hexagonal KHBr2 (P6_3/mmc), neutral hydrogen interstitial (H(i)), 32-atom cell, from the pure elements
functional: WC
remark: doubtful: it includes the strain energy of another functional's geometry
formation energy: 1.48 eV

rhombohedral NiRu3La2 (R-3m), neutral ruthenium antisite on the lanthanum site (Ru(La)), 24-atom cell, from the pure elements
functional: OFR2
remark: doubtful: it includes the strain energy of another functional's geometry
formation energy: 3.09 eV

cubic AlWNb6 (Pm-3), neutral vacant tungsten site (Va(W)), 32-atom cell, from the pure elements
functional: OFR2
remark: doubtful: it includes the strain energy of another functional's geometry
formation energy: 3.07 eV

monoclinic TiHf7C6N2 (Cm), neutral vacant nitrogen site (Va(N)) (site 1 of 2), 32-atom cell, from the pure elements
functional: HSE06
remark: doubtful: it includes the strain energy of another functional's geometry
formation energy: 3.55 eV